Relaxed structures from a DFT study of these cases:
- a layer of atomic N on the Si-terminated hexagonal MoSi2(10-11) surface; 9.8 N atoms/nm²
- subsurface interstitial N under the Si-terminated hexagonal MoSi2(10-11) surface
- inward diffusion of N at the Si-terminated hexagonal MoSi2(10-11) surface
- outward diffusion of N at the Si-terminated hexagonal MoSi2(10-11) surface
- the transition state for diffusion of N into the Si-terminated hexagonal MoSi2(10-11) surface

They can include metastable forms, forms that only their symmetry keeps from distorting, and reference structures, such as a clean host or a free molecule. Many lattices were held, and may come from another functional. Learned potentials proposed many of the starting structures, and made any amorphous part.

A slab (18 Mo, 7 N and 40 Si atoms), relaxed in rev-vdW-DF2 with the first 18 atoms held:
65
Lattice="8.0505 0 0 -2.6412 8.8361 0 0 0 23.8" pbc="T T F"
Si 4.406 2.539 5.5
Si 6.859 3.272 5.518
Si 3.085 6.957 5.5
Si 5.538 7.69 5.518
Si 1.932 0.578 6.096
Si 0.611 4.996 6.096
Mo 4.406 0.114 6.648
Si 6.879 0.835 6.639
Mo 3.085 4.532 6.648
Si 5.559 5.253 6.639
Mo 0.622 2.592 7.217
Mo -0.699 7.01 7.217
Si 3.085 2.107 7.795
Mo 5.548 2.862 7.786
Si 1.764 6.525 7.795
Mo 4.228 7.28 7.786
Si 0.632 0.189 8.338
Si -0.689 4.607 8.338
Si 5.5 0.477 8.9
Si 1.745 4.169 8.862
Si 4.173 4.895 8.894
Si 0.421 8.593 8.877
Si 7.306 2.182 9.514
Si 5.981 6.603 9.502
Si 4.191 2.434 10.048
Si 2.877 6.863 10.044
Mo 1.724 1.715 10.079
Mo 0.4 6.136 10.058
Mo 5.973 4.197 10.623
Mo 4.661 8.625 10.647
Mo 4.174 0.056 11.189
Si 0.415 3.7 11.232
Mo 2.85 4.45 11.152
Si -0.927 8.133 11.232
Si 4.639 6.212 11.737
Si 5.976 1.77 11.772
Si -0.948 5.739 12.273
Si 0.336 1.348 12.37
Si 1.457 6.537 12.376
Si 2.77 2.104 12.459
Si 4.599 3.815 12.939
Si 3.339 8.244 13.017
Mo 7.041 3.364 13.411
Mo -2.206 7.714 13.448
Si 0.179 8.55 13.507
Si 1.495 4.042 13.573
Mo 3.274 5.788 13.879
Mo 4.615 1.376 14.078
Mo 0.09 6.098 14.533
Mo 1.354 1.58 14.605
Si 5.716 5.348 14.62
Si 7.058 0.594 15.012
Si 2.132 7.766 15.234
Si 3.328 3.876 15.629
N 4.531 2.622 15.695
Si 6.236 2.872 15.748
N 4.337 5.41 15.956
N 0.664 7.486 16.094
N 1.888 3.182 16.25
Si 0.407 4.058 16.157
Si -0.888 8.28 16.153
N 3.558 8.254 16.204
Si 4.673 7.019 16.591
N -0.91 3.437 17.021
N -1.925 7.442 17.188

A slab (18 Mo, 7 N and 40 Si atoms), relaxed in rev-vdW-DF2 with the first 18 atoms held:
65
Lattice="8.0505 0 0 -2.6412 8.8361 0 0 0 23.8" pbc="T T F"
Si 4.406 2.539 5.5
Si 6.859 3.272 5.518
Si 3.085 6.957 5.5
Si 5.538 7.69 5.518
Si 1.932 0.578 6.096
Si 0.611 4.996 6.096
Mo 4.406 0.114 6.648
Si 6.879 0.835 6.639
Mo 3.085 4.532 6.648
Si 5.559 5.253 6.639
Mo 0.622 2.592 7.217
Mo -0.699 7.01 7.217
Si 3.085 2.107 7.795
Mo 5.548 2.862 7.786
Si 1.764 6.525 7.795
Mo 4.228 7.28 7.786
Si 0.632 0.189 8.338
Si -0.689 4.607 8.338
Si 5.5 0.478 8.892
Si 1.747 4.174 8.864
Si 4.18 4.889 8.892
Si 0.425 8.595 8.866
Si 7.295 2.179 9.515
Si 5.981 6.589 9.511
Si 4.214 2.437 10.05
Si 2.897 6.846 10.046
Mo 1.717 1.719 10.059
Mo 0.406 6.13 10.073
Mo 4.643 8.625 10.632
Mo 5.977 4.199 10.651
Mo 4.182 0.046 11.173
Si 0.392 3.719 11.197
Mo 2.866 4.451 11.171
Si -0.938 8.123 11.179
Si 5.953 1.789 11.821
Si 4.657 6.203 11.796
Si 0.312 1.369 12.331
Si 2.825 2.081 12.346
Si -0.982 5.771 12.374
Si 1.511 6.531 12.355
Si 4.64 3.809 13.036
Si 3.32 8.236 13.016
Mo -0.953 3.382 13.445
Si 1.526 3.964 13.422
Mo -2.218 7.815 13.394
Si 0.216 8.487 13.385
Mo 3.29 5.698 13.992
Mo 4.594 1.329 14.076
Mo 1.47 1.628 14.481
Mo 0.213 6.16 14.603
Si 5.754 5.346 15.142
N 0.222 0.205 15.383
Si 6.525 0.337 15.456
Si 2.934 3.52 15.481
Si 1.341 8.214 15.547
N 2.119 6.571 15.632
N 6.513 3.731 15.77
Si 0.177 4.116 15.849
N 4.098 2.386 16.002
Si -1.625 7.63 16.032
Si 3.766 6.942 16.09
N 1.414 3.011 16.233
Si 5.722 2.299 16.413
N -0.021 7.722 16.438
N 5.342 6.414 16.679

A slab (18 Mo, 7 N and 40 Si atoms), relaxed in rev-vdW-DF2 with the first 18 atoms held:
65
Lattice="8.0505 0 0 -2.6412 8.8361 0 0 0 23.8" pbc="T T F"
Si 4.406 2.539 5.5
Si 6.859 3.272 5.518
Si 3.085 6.957 5.5
Si 5.538 7.69 5.518
Si 1.932 0.578 6.096
Si 0.611 4.996 6.096
Mo 4.406 0.114 6.648
Si 6.879 0.835 6.639
Mo 3.085 4.532 6.648
Si 5.559 5.253 6.639
Mo 0.622 2.592 7.217
Mo -0.699 7.01 7.217
Si 3.085 2.107 7.795
Mo 5.548 2.862 7.786
Si 1.764 6.525 7.795
Mo 4.228 7.28 7.786
Si 0.632 0.189 8.338
Si -0.689 4.607 8.338
Si 5.498 0.476 8.893
Si 1.749 4.174 8.859
Si 4.181 4.893 8.892
Si 0.424 8.594 8.871
Si 7.293 2.176 9.515
Si 5.986 6.6 9.511
Si 2.894 6.85 10.043
Mo 1.716 1.713 10.059
Si 4.212 2.438 10.051
Mo 0.409 6.134 10.076
Mo 5.977 4.209 10.631
Mo 4.642 8.62 10.639
Mo 4.179 0.048 11.177
Si 0.395 3.714 11.186
Mo 2.862 4.449 11.156
Si -0.926 8.131 11.222
Si 5.961 1.776 11.808
Si 4.654 6.218 11.769
Si 0.31 1.358 12.334
Si 2.83 2.051 12.352
Si -0.966 5.773 12.361
Si 1.491 6.553 12.358
Si 4.604 3.793 12.993
Si 3.303 8.253 13.08
Mo -0.977 3.398 13.432
Si 1.503 3.944 13.418
Mo -2.219 7.785 13.416
Si 0.261 8.467 13.487
Mo 3.251 5.7 13.937
Mo 4.627 1.387 14.108
Mo 1.505 1.619 14.502
Mo 0.21 6.097 14.636
Si 5.673 5.531 14.875
N 0.202 0.141 15.426
Si 3.127 3.493 15.419
N 2.026 6.468 15.523
Si 6.605 0.6 15.717
Si 6.153 2.831 15.755
Si 1.547 8.223 15.837
Si 0.215 3.909 15.904
N 4.482 2.679 16.061
Si -1.608 7.596 16.08
N 1.642 2.965 16.184
Si 3.66 6.691 16.198
N 0.011 7.698 16.421
N 5.327 6.338 16.598
N 3.16 8.289 16.737

A slab (18 Mo, 7 N and 40 Si atoms), relaxed in rev-vdW-DF2 with the first 18 atoms held:
65
Lattice="8.0505 0 0 -2.6412 8.8361 0 0 0 23.8" pbc="T T F"
Si 4.406 2.539 5.5
Si 6.859 3.272 5.518
Si 3.085 6.957 5.5
Si 5.538 7.69 5.518
Si 1.932 0.578 6.096
Si 0.611 4.996 6.096
Mo 4.406 0.114 6.648
Si 6.879 0.835 6.639
Mo 3.085 4.532 6.648
Si 5.559 5.253 6.639
Mo 0.622 2.592 7.217
Mo -0.699 7.01 7.217
Si 3.085 2.107 7.795
Mo 5.548 2.862 7.786
Si 1.764 6.525 7.795
Mo 4.228 7.28 7.786
Si 0.632 0.189 8.338
Si -0.689 4.607 8.338
Si 5.5 0.476 8.894
Si 1.746 4.175 8.866
Si 4.18 4.891 8.892
Si 0.427 8.592 8.871
Si 7.293 2.179 9.518
Si 5.975 6.597 9.512
Mo 1.717 1.714 10.059
Si 4.208 2.433 10.054
Mo 0.403 6.139 10.06
Si 2.893 6.85 10.051
Mo 5.968 4.207 10.642
Mo 4.644 8.62 10.638
Mo 4.19 0.039 11.189
Si 0.395 3.714 11.198
Mo 2.854 4.456 11.156
Si -0.931 8.137 11.194
Si 5.947 1.782 11.814
Si 4.651 6.197 11.795
Si 0.303 1.368 12.316
Si -0.968 5.792 12.31
Si 2.813 2.088 12.361
Si 1.519 6.505 12.376
Si 4.576 3.826 13.051
Si 3.287 8.215 13.085
Mo -0.972 3.378 13.432
Mo -2.23 7.807 13.402
Si 0.251 8.449 13.426
Si 1.508 4.015 13.472
Mo 3.264 5.71 14.027
Mo 4.598 1.384 14.083
Mo 1.471 1.614 14.501
Mo 0.156 6.076 14.488
Si 5.739 5.532 14.845
N 0.277 0.074 15.429
Si 6.616 0.44 15.575
Si 1.547 8.176 15.602
Si 6.174 2.707 15.79
Si 3.056 3.549 15.853
Si 0.191 3.893 15.919
N 4.482 2.672 16.008
Si -1.447 7.531 16.028
N 1.546 2.78 16.216
N 2.909 5.189 16.263
Si 3.892 6.505 16.424
N 0.183 7.547 16.393
N 3.119 8.037 16.494
N 5.56 6.311 16.675

A slab (18 Mo, 7 N and 40 Si atoms), relaxed in rev-vdW-DF2 with the first 18 atoms held:
65
Lattice="8.0505 0 0 -2.6412 8.8361 0 0 0 23.8" pbc="T T F"
Si 4.406 2.539 5.5
Si 6.859 3.272 5.518
Si 3.085 6.957 5.5
Si 5.538 7.69 5.518
Si 1.932 0.578 6.096
Si 0.611 4.996 6.096
Mo 4.406 0.114 6.648
Si 6.879 0.835 6.639
Mo 3.085 4.532 6.648
Si 5.559 5.253 6.639
Mo 0.622 2.592 7.217
Mo -0.699 7.01 7.217
Si 3.085 2.107 7.795
Mo 5.548 2.862 7.786
Si 1.764 6.525 7.795
Mo 4.228 7.28 7.786
Si 0.632 0.189 8.338
Si -0.689 4.607 8.338
Si 5.499 0.479 8.892
Si 1.746 4.175 8.869
Si 4.179 4.89 8.896
Si 0.428 8.593 8.873
Si 7.294 2.176 9.517
Si 5.977 6.598 9.507
Si 2.892 6.851 10.049
Mo 1.72 1.714 10.062
Si 4.211 2.433 10.057
Mo 0.406 6.141 10.058
Mo 5.973 4.207 10.632
Mo 4.642 8.621 10.631
Mo 4.19 0.037 11.187
Si 0.399 3.709 11.196
Mo 2.86 4.456 11.165
Si -0.931 8.142 11.192
Si 5.958 1.776 11.816
Si 4.646 6.201 11.782
Si 0.3 1.365 12.335
Si -0.98 5.802 12.289
Si 2.813 2.078 12.373
Si 1.518 6.505 12.378
Si 4.569 3.802 13.055
Si 3.281 8.214 13.102
Mo -0.988 3.408 13.407
Mo -2.249 7.796 13.389
Si 0.245 8.454 13.429
Si 1.473 3.982 13.478
Mo 4.633 1.377 14.074
Mo 3.251 5.665 14.056
Mo 1.478 1.605 14.52
Mo 0.137 6.103 14.48
Si 5.733 5.487 14.825
N 0.275 0.046 15.428
Si 3.346 3.508 15.634
Si 1.566 8.207 15.612
Si 6.636 0.453 15.667
Si 6.347 2.71 15.693
Si -1.457 7.504 16.016
N 4.68 2.616 16.064
N 1.74 2.918 16.065
Si 1.192 4.598 16.195
Si 3.878 6.526 16.331
N 2.932 5.097 16.414
N 0.175 7.596 16.379
N 5.541 6.282 16.65
N 3.106 8.046 16.57

A slab (18 Mo, 7 N and 40 Si atoms), relaxed in rev-vdW-DF2 with the first 18 atoms held:
65
Lattice="8.0505 0 0 -2.6412 8.8361 0 0 0 23.8" pbc="T T F"
Si 4.406 2.539 5.5
Si 6.859 3.272 5.518
Si 3.085 6.957 5.5
Si 5.538 7.69 5.518
Si 1.932 0.578 6.096
Si 0.611 4.996 6.096
Mo 4.406 0.114 6.648
Si 6.879 0.835 6.639
Mo 3.085 4.532 6.648
Si 5.559 5.253 6.639
Mo 0.622 2.592 7.217
Mo -0.699 7.01 7.217
Si 3.085 2.107 7.795
Mo 5.548 2.862 7.786
Si 1.764 6.525 7.795
Mo 4.228 7.28 7.786
Si 0.632 0.189 8.338
Si -0.689 4.607 8.338
Si 5.5 0.48 8.895
Si 1.742 4.171 8.869
Si 4.181 4.885 8.896
Si 0.426 8.595 8.862
Si 7.297 2.191 9.529
Si 5.976 6.594 9.507
Si 2.891 6.845 10.046
Mo 1.718 1.72 10.061
Si 4.207 2.432 10.06
Mo 0.405 6.134 10.052
Mo 4.643 8.619 10.64
Mo 5.975 4.205 10.654
Mo 4.172 0.045 11.174
Si 0.414 3.716 11.243
Mo 2.866 4.452 11.173
Si -0.934 8.137 11.182
Si 5.941 1.796 11.826
Si 4.653 6.195 11.805
Si 0.307 1.37 12.313
Si -0.973 5.783 12.299
Si 2.816 2.094 12.408
Si 1.489 6.47 12.354
Si 3.31 8.224 12.92
Si 4.566 3.84 13.103
Mo -2.198 7.819 13.416
Si 0.26 8.421 13.409
Mo -0.968 3.359 13.475
Si 1.635 4.039 13.589
Mo 3.339 5.898 13.995
Mo 4.628 1.308 14.114
Mo 1.443 1.554 14.484
Mo 0.142 5.985 14.467
Si 5.714 5.455 14.832
Si 6.647 0.024 15.24
Si 1.522 7.97 15.494
N -2.315 8.782 15.491
Si 6.235 2.498 15.788
Si 0.277 3.737 15.922
N 4.527 2.545 16.016
N 3.168 7.421 15.959
Si -1.432 7.394 16.085
N 1.65 2.645 16.242
N 0.21 7.383 16.391
Si 3.163 3.377 16.542
Si 3.911 5.936 16.578
N 5.615 6.128 16.652
N 3.145 4.763 17.45

A slab (18 Mo, 7 N and 40 Si atoms), relaxed in rev-vdW-DF2 with the first 18 atoms held:
65
Lattice="8.0505 0 0 -2.6412 8.8361 0 0 0 23.8" pbc="T T F"
Si 4.406 2.539 5.5
Si 6.859 3.272 5.518
Si 3.085 6.957 5.5
Si 5.538 7.69 5.518
Si 1.932 0.578 6.096
Si 0.611 4.996 6.096
Mo 4.406 0.114 6.648
Si 6.879 0.835 6.639
Mo 3.085 4.532 6.648
Si 5.559 5.253 6.639
Mo 0.622 2.592 7.217
Mo -0.699 7.01 7.217
Si 3.085 2.107 7.795
Mo 5.548 2.862 7.786
Si 1.764 6.525 7.795
Mo 4.228 7.28 7.786
Si 0.632 0.189 8.338
Si -0.689 4.607 8.338
Si 5.498 0.479 8.897
Si 1.742 4.172 8.858
Si 4.178 4.885 8.892
Si 0.425 8.595 8.872
Si 7.291 2.18 9.531
Si 5.975 6.599 9.509
Si 2.888 6.85 10.048
Mo 1.715 1.713 10.068
Si 4.21 2.429 10.06
Mo 0.402 6.136 10.056
Mo 5.976 4.204 10.649
Mo 4.643 8.623 10.644
Mo 2.848 4.431 11.133
Mo 4.178 0.049 11.183
Si 0.394 3.704 11.224
Si -0.932 8.14 11.196
Si 5.95 1.782 11.845
Si 4.64 6.197 11.768
Si -0.978 5.794 12.306
Si 0.302 1.365 12.363
Si 2.818 2.07 12.398
Si 1.48 6.501 12.351
Si 3.292 8.225 13.043
Si 4.547 3.801 13.071
Mo -2.227 7.79 13.401
Si 0.258 8.434 13.446
Mo -0.99 3.405 13.458
Si 1.542 3.982 13.512
Mo 3.285 5.785 13.89
Mo 4.619 1.341 14.112
Mo 1.465 1.556 14.537
Mo 0.159 6.06 14.515
Si 5.664 5.46 14.809
N -2.382 8.807 15.447
Si 1.526 8.086 15.615
Si 6.594 0.298 15.686
Si 6.387 2.584 15.736
N 4.673 2.659 15.995
Si 1.349 4.564 16.115
Si -1.517 7.413 16.063
N 1.728 2.806 16.189
Si 3.766 6.216 16.332
N 0.12 7.51 16.405
N 3.083 7.835 16.502
Si 3.308 3.26 16.647
N 5.487 6.154 16.613
N 2.89 4.884 17.091

A slab (18 Mo, 7 N and 40 Si atoms), relaxed in rev-vdW-DF2 with the first 18 atoms held:
65
Lattice="8.0505 0 0 -2.6412 8.8361 0 0 0 23.8" pbc="T T F"
Si 4.406 2.539 5.5
Si 6.859 3.272 5.518
Si 3.085 6.957 5.5
Si 5.538 7.69 5.518
Si 1.932 0.578 6.096
Si 0.611 4.996 6.096
Mo 4.406 0.114 6.648
Si 6.879 0.835 6.639
Mo 3.085 4.532 6.648
Si 5.559 5.253 6.639
Mo 0.622 2.592 7.217
Mo -0.699 7.01 7.217
Si 3.085 2.107 7.795
Mo 5.548 2.862 7.786
Si 1.764 6.525 7.795
Mo 4.228 7.28 7.786
Si 0.632 0.189 8.338
Si -0.689 4.607 8.338
Si 5.495 0.472 8.891
Si 1.745 4.181 8.866
Si 4.177 4.898 8.898
Si 0.426 8.586 8.876
Si 7.291 2.175 9.503
Si 5.973 6.598 9.523
Mo 1.716 1.717 10.06
Si 4.202 2.429 10.054
Mo 0.396 6.14 10.063
Si 2.881 6.852 10.062
Mo 5.968 4.202 10.647
Mo 4.642 8.603 10.626
Mo 4.193 0.031 11.18
Si 0.387 3.719 11.171
Mo 2.846 4.477 11.171
Si -0.92 8.135 11.221
Si 5.959 1.755 11.763
Si 4.642 6.221 11.832
Si 0.328 1.323 12.25
Si -0.986 5.784 12.335
Si 2.747 2.143 12.379
Si 1.536 6.526 12.426
Si 4.638 3.865 12.98
Si 3.298 8.207 13.138
Mo -0.918 3.274 13.38
Si 1.465 4.138 13.421
Mo -2.231 7.845 13.438
Si 0.239 8.452 13.469
Mo 4.53 1.407 13.963
Mo 3.353 5.652 14.143
Mo 1.199 1.763 14.509
Mo 0.141 6.09 14.506
Si 3.249 3.197 15.091
Si 6.886 0.424 15.22
N 7.296 2.155 15.224
Si 5.811 5.42 15.179
N -2.127 8.828 15.512
Si 5.813 3.065 15.655
Si 1.617 8.57 15.768
Si 1.464 4.708 16.134
Si -1.265 7.495 16.145
N 1.893 2.998 16.17
N 0.391 7.606 16.433
N 3.278 8.372 16.427
N 2.88 5.544 16.539
Si 3.953 6.775 16.525
N 5.604 6.43 16.838

A slab (18 Mo, 7 N and 40 Si atoms), relaxed in rev-vdW-DF2 with the first 18 atoms held:
65
Lattice="8.0505 0 0 -2.6412 8.8361 0 0 0 23.8" pbc="T T F"
Si 4.406 2.539 5.5
Si 6.859 3.272 5.518
Si 3.085 6.957 5.5
Si 5.538 7.69 5.518
Si 1.932 0.578 6.096
Si 0.611 4.996 6.096
Mo 4.406 0.114 6.648
Si 6.879 0.835 6.639
Mo 3.085 4.532 6.648
Si 5.559 5.253 6.639
Mo 0.622 2.592 7.217
Mo -0.699 7.01 7.217
Si 3.085 2.107 7.795
Mo 5.548 2.862 7.786
Si 1.764 6.525 7.795
Mo 4.228 7.28 7.786
Si 0.632 0.189 8.338
Si -0.689 4.607 8.338
Si 5.503 0.47 8.889
Si 1.74 4.18 8.863
Si 4.177 4.896 8.895
Si 0.428 8.586 8.876
Si 7.3 2.18 9.507
Si 5.98 6.598 9.515
Si 4.207 2.436 10.037
Mo 1.717 1.712 10.055
Mo 0.404 6.145 10.067
Si 2.889 6.85 10.051
Mo 5.975 4.208 10.644
Mo 4.647 8.612 10.647
Mo 4.196 0.04 11.19
Si 0.382 3.702 11.216
Mo 2.837 4.468 11.156
Si -0.927 8.134 11.213
Si 5.977 1.776 11.739
Si 4.647 6.217 11.821
Si 0.324 1.341 12.343
Si 2.796 2.115 12.312
Si -0.985 5.779 12.337
Si 1.535 6.484 12.411
Si 4.601 3.874 12.94
Si 3.306 8.192 13.073
Mo 7.032 3.275 13.445
Si 0.277 8.429 13.436
Si 1.474 4.005 13.483
Mo -2.214 7.82 13.453
Mo 4.575 1.426 13.974
Mo 3.331 5.651 14.112
Mo 1.571 1.635 14.476
Mo 0.159 6.07 14.503
N 6.489 1.978 15.042
Si 5.801 5.436 15.059
Si 6.897 0.315 15.194
Si 3.354 3.279 15.17
N 0.516 0.089 15.547
Si 1.609 8.461 15.69
N 1.903 2.945 16.126
Si 5.663 3.128 16.086
Si -1.296 7.512 16.107
Si 1.437 4.646 16.153
N 0.357 7.584 16.421
N 3.26 8.291 16.372
Si 3.94 6.7 16.483
N 2.89 5.446 16.558
N 5.6 6.416 16.783

A slab (18 Mo, 7 N and 40 Si atoms), relaxed in rev-vdW-DF2 with the first 18 atoms held:
65
Lattice="8.0505 0 0 -2.6412 8.8361 0 0 0 23.8" pbc="T T F"
Si 4.406 2.539 5.5
Si 6.859 3.272 5.518
Si 3.085 6.957 5.5
Si 5.538 7.69 5.518
Si 1.932 0.578 6.096
Si 0.611 4.996 6.096
Mo 4.406 0.114 6.648
Si 6.879 0.835 6.639
Mo 3.085 4.532 6.648
Si 5.559 5.253 6.639
Mo 0.622 2.592 7.217
Mo -0.699 7.01 7.217
Si 3.085 2.107 7.795
Mo 5.548 2.862 7.786
Si 1.764 6.525 7.795
Mo 4.228 7.28 7.786
Si 0.632 0.189 8.338
Si -0.689 4.607 8.338
Si 5.505 0.476 8.892
Si 1.745 4.168 8.873
Si 4.175 4.901 8.886
Si 0.423 8.599 8.866
Si 7.307 2.177 9.513
Si 5.989 6.598 9.5
Si 4.212 2.439 10.039
Si 2.884 6.866 10.039
Mo 1.724 1.721 10.065
Mo 0.401 6.131 10.077
Mo 5.97 4.201 10.599
Mo 4.669 8.63 10.665
Mo 4.176 0.056 11.175
Si 0.377 3.708 11.221
Mo 2.853 4.466 11.175
Si -0.928 8.099 11.212
Si 4.673 6.188 11.703
Si 5.971 1.815 11.783
Si 2.819 2.09 12.341
Si 1.465 6.537 12.344
Si 0.307 1.36 12.397
Si -1.004 5.713 12.444
Si 4.604 3.826 13.05
Si 3.288 8.261 12.97
Mo -0.993 3.353 13.427
Si 0.234 8.468 13.444
Si 1.456 3.96 13.483
Mo -2.276 7.708 13.461
Mo 3.201 5.714 13.918
Mo 4.652 1.402 14.019
Mo 1.601 1.629 14.573
Mo 0.292 6.179 14.599
N 4.961 6.229 14.737
N 0.295 0.205 15.449
Si 6.611 0.597 15.523
Si 6.294 5.252 15.521
Si 3.665 3.303 15.589
Si 1.66 8.254 15.57
Si 6.059 2.873 15.957
N 2.01 2.909 16.127
Si 1.54 4.62 16.1
Si -1.372 7.705 16.149
N 3.267 5.069 16.202
Si 4.195 6.556 16.346
N 0.274 7.774 16.421
N 3.251 8.008 16.356
N 5.774 6.505 17.045

A slab (18 Mo, 7 N and 40 Si atoms), relaxed in rev-vdW-DF2 with the first 18 atoms held:
65
Lattice="8.0505 0 0 -2.6412 8.8361 0 0 0 23.8" pbc="T T F"
Si 4.406 2.539 5.5
Si 6.859 3.272 5.518
Si 3.085 6.957 5.5
Si 5.538 7.69 5.518
Si 1.932 0.578 6.096
Si 0.611 4.996 6.096
Mo 4.406 0.114 6.648
Si 6.879 0.835 6.639
Mo 3.085 4.532 6.648
Si 5.559 5.253 6.639
Mo 0.622 2.592 7.217
Mo -0.699 7.01 7.217
Si 3.085 2.107 7.795
Mo 5.548 2.862 7.786
Si 1.764 6.525 7.795
Mo 4.228 7.28 7.786
Si 0.632 0.189 8.338
Si -0.689 4.607 8.338
Si 5.503 0.473 8.894
Si 1.746 4.177 8.869
Si 4.178 4.903 8.893
Si 0.43 8.592 8.871
Si 7.304 2.176 9.507
Si 5.983 6.601 9.514
Si 4.221 2.429 10.04
Mo 1.725 1.72 10.059
Mo 0.404 6.133 10.08
Si 2.889 6.864 10.051
Mo 5.971 4.201 10.614
Mo 4.659 8.63 10.626
Mo 4.19 0.03 11.184
Si 0.387 3.706 11.206
Mo 2.855 4.477 11.179
Si -0.932 8.141 11.211
Si 5.985 1.778 11.769
Si 4.641 6.238 11.787
Si 2.806 2.113 12.298
Si -0.999 5.769 12.317
Si 0.323 1.375 12.388
Si 1.529 6.488 12.412
Si 4.601 3.853 12.98
Si 3.294 8.189 13.143
Mo -0.977 3.404 13.401
Mo -2.218 7.781 13.439
Si 0.259 8.376 13.438
Si 1.512 3.986 13.465
Mo 4.549 1.388 13.92
Mo 3.269 5.696 14.133
Mo 0.14 5.987 14.542
Mo 1.652 1.693 14.561
Si 5.525 5.775 15.109
Si 3.703 3.311 15.334
N 6.681 4.471 15.282
N 0.218 0.391 15.378
Si 6.565 0.896 15.449
Si 1.479 8.602 15.723
Si 1.635 4.703 16.047
Si -1.493 7.85 15.974
N 2.093 2.99 16.09
Si 5.992 3.09 16.168
N 0.144 7.784 16.384
N 3.075 8.518 16.52
Si 3.777 6.966 16.554
N 2.881 5.607 16.708
N 5.465 6.732 16.722

A slab (18 Mo, 7 N and 40 Si atoms), relaxed in rev-vdW-DF2 with the first 18 atoms held:
65
Lattice="8.0505 0 0 -2.6412 8.8361 0 0 0 23.8" pbc="T T F"
Si 4.406 2.539 5.5
Si 6.859 3.272 5.518
Si 3.085 6.957 5.5
Si 5.538 7.69 5.518
Si 1.932 0.578 6.096
Si 0.611 4.996 6.096
Mo 4.406 0.114 6.648
Si 6.879 0.835 6.639
Mo 3.085 4.532 6.648
Si 5.559 5.253 6.639
Mo 0.622 2.592 7.217
Mo -0.699 7.01 7.217
Si 3.085 2.107 7.795
Mo 5.548 2.862 7.786
Si 1.764 6.525 7.795
Mo 4.228 7.28 7.786
Si 0.632 0.189 8.338
Si -0.689 4.607 8.338
Si 5.5 0.47 8.885
Si 1.746 4.177 8.864
Si 4.171 4.905 8.894
Si 0.427 8.597 8.869
Si 7.305 2.171 9.526
Si 5.988 6.601 9.502
Si 4.193 2.45 10.029
Mo 1.726 1.721 10.075
Mo 0.412 6.14 10.063
Si 2.893 6.868 10.076
Mo 5.973 4.212 10.602
Mo 4.68 8.593 10.633
Mo 4.174 0.057 11.182
Si 0.386 3.701 11.207
Mo 2.841 4.459 11.162
Si -0.883 8.135 11.193
Si 5.897 1.834 11.761
Si 4.653 6.154 11.783
Si 2.809 2.118 12.341
Si -0.95 5.728 12.32
Si 1.501 6.462 12.379
Si 0.275 1.407 12.481
N 7.085 0.083 12.732
Si 4.573 3.827 13.056
Mo 7.022 3.356 13.394
Mo -2.135 7.747 13.377
Si 3.009 8.163 13.394
Si 0.259 8.423 13.437
Si 1.439 4.004 13.509
Mo 3.3 5.705 14.047
Mo 4.505 1.421 14.071
Mo 0.134 6.11 14.536
Mo 1.632 1.667 14.603
Si 5.781 5.497 15.027
N 0.209 0.274 15.396
Si 3.638 3.557 15.597
Si 6.536 0.753 15.674
Si 5.991 3.004 15.777
Si 1.455 8.602 15.87
Si -1.507 7.701 15.981
N 1.992 2.972 16.093
Si 1.371 4.638 16.146
Si 3.822 6.755 16.297
N 3.035 5.224 16.389
N 0.128 7.703 16.405
N 3.047 8.269 16.621
N 5.48 6.533 16.67

A slab (18 Mo, 7 N and 40 Si atoms), relaxed in rev-vdW-DF2 with the first 18 atoms held:
65
Lattice="8.0505 0 0 -2.6412 8.8361 0 0 0 23.8" pbc="T T F"
Si 4.406 2.539 5.5
Si 6.859 3.272 5.518
Si 3.085 6.957 5.5
Si 5.538 7.69 5.518
Si 1.932 0.578 6.096
Si 0.611 4.996 6.096
Mo 4.406 0.114 6.648
Si 6.879 0.835 6.639
Mo 3.085 4.532 6.648
Si 5.559 5.253 6.639
Mo 0.622 2.592 7.217
Mo -0.699 7.01 7.217
Si 3.085 2.107 7.795
Mo 5.548 2.862 7.786
Si 1.764 6.525 7.795
Mo 4.228 7.28 7.786
Si 0.632 0.189 8.338
Si -0.689 4.607 8.338
Si 5.503 0.468 8.882
Si 1.739 4.183 8.854
Si 4.194 4.89 8.893
Si 0.426 8.589 8.866
Si 7.303 2.188 9.501
Si 5.978 6.599 9.517
Si 4.175 2.459 10.023
Si 2.899 6.851 10.049
Mo 1.704 1.711 10.066
Mo 0.391 6.131 10.071
Mo 4.656 8.617 10.628
Mo 5.989 4.187 10.706
Mo 2.84 4.486 11.144
Mo 4.187 0.045 11.181
Si 0.419 3.693 11.213
Si -0.927 8.137 11.205
Si 5.957 1.715 11.69
Si 4.699 6.185 11.83
Si 2.748 1.987 12.329
Si 0.3 1.358 12.355
Si -0.921 5.85 12.354
Si 1.565 6.556 12.397
N 5.622 3.18 12.69
Si 3.363 8.26 13.098
Si 4.081 3.764 13.227
Si 1.551 4.158 13.44
Mo -2.203 7.835 13.411
Si 0.269 8.478 13.454
Mo -0.711 3.336 13.691
Mo 4.668 1.417 13.978
Mo 3.367 5.782 14.106
Mo 0.212 6.139 14.543
Mo 1.506 1.744 14.582
Si 5.863 5.556 15.056
N 0.23 0.302 15.42
Si 6.552 0.728 15.587
Si 1.559 8.419 15.645
Si 3.788 3.522 15.753
Si 6.087 3.008 16.015
Si -1.458 7.747 15.978
N 2.132 2.941 16.085
Si 1.486 4.609 16.11
Si 3.929 6.736 16.349
N 3.161 5.189 16.412
N 0.174 7.763 16.37
N 3.11 8.239 16.533
N 5.585 6.55 16.721
